{"formula": "Li3Ag3Sn2", "sg": "Pmm2", "case": "biaxially strained by -1% in the ordered crystal's own (001) plane", "xc": "DFT (PBEsol)", "density of states within about 0.4 eV of the Fermi level [states/eV per atom]": 0.269}
{"formula": "La4Sn2Pb", "sg": "I-42d", "xc": "WC", "density of states within about 0.4 eV of the Fermi level [states/eV per atom]": 0.702, "energy of mixing from La4Pb3 and La4Sn3 in the I-43d structure [meV/atom]": -0.028}
{"formula": "delafossite PdCrO2", "case": "neutral point defect Vac_Pd, 28 atoms/cell", "xc": "SCAN", "remark": "not the ground state", "density of states within about 0.4 eV of the Fermi level [states/eV per atom]": 0.261, "spin polarisation near the Fermi level [%]": 45.60, "net spin moment of the cell [μB]": 20.11, "largest spin moment on one atom [μB]": 2.835}
{"formula": "Mg3Ni20B6", "sg": "Fm-3m", "case": "neutral point defect Ni_i, 29 atoms/cell", "xc": "DFT (LDA)", "remark": "doubtful", "density of states within about 0.4 eV of the Fermi level [states/eV per atom]": 0.661}
{"formula": "B4N3As", "sg": "Pmm2", "xc": "revTPSS", "density of states within about 0.4 eV of the Fermi level [states/eV per atom]": 0.027}
{"formula": "ordered GaSb0.75P0.25", "sg": "P-43m", "case": "point defect Te_Sb, doped with 16.7% tellurium", "xc": "DFT (PBE)", "remark": "doubtful", "density of states within about 0.4 eV of the Fermi level [states/eV per atom]": 0.202}
{"formula": "TiTaAl2", "sg": "P2/m", "case": "point defect Cd_Al (next to 6 Al, 2 Ta and 4 Ti), substitution level 1/18", "xc": "DFT (r2SCAN)", "density of states within about 0.4 eV of the Fermi level [states/eV per atom]": 0.813}
{"formula": "Zr2NbMoN4", "sg": "Pmm2", "case": "neutral point defect Zr_Nb, 32 atoms/cell", "xc": "DFT (LDA)", "density of states within about 0.4 eV of the Fermi level [states/eV per atom]": 0.381}
{"formula": "A15 trichromium silicide", "xc": "WC", "density of states within about 0.4 eV of the Fermi level [states/eV per atom]": 0.687}
{"formula": "ordered Sn0.125Si0.375Ge0.5", "sg": "P3m1", "xc": "DFT (PBE)", "density of states within about 0.4 eV of the Fermi level [states/eV per atom]": 0.092}
{"formula": "TiPtSe4", "sg": "P-3m1", "xc": "PBE+D3(BJ)", "density of states within about 0.4 eV of the Fermi level [states/eV per atom]": 0.308, "shear modulus (Hill average) [GPa]": 32.79, "Young's modulus (Hill average) [GPa]": 81.53, "elastic constant C11 [GPa]": 135.8, "elastic constant C12 [GPa]": 41.38, "elastic constant C13 [GPa]": 26.83}
{"formula": "GdCo3B2", "sg": "P6/mmm", "xc": "DFT (LDA)", "density of states within about 0.4 eV of the Fermi level [states/eV per atom]": 0.545, "spin polarisation near the Fermi level [%]": 2.87, "largest spin moment on one atom [μB]": 6.885}